Calculations on substitutional silicon on the nitrogen site in rock-salt indium nitride (25% Si substitution) with TPSS (remark: doubtful: this method may have relaxed the cell to another structure than the given one) yield a density of states within about 0.4 eV of the Fermi level of 0.397 states/eV per atom.
With DFT-PBEsol, we obtain for the (11-20) surface of MgCd3ZnTe5 in R3m (6.8 Å film) an ionization potential of 5.34 eV.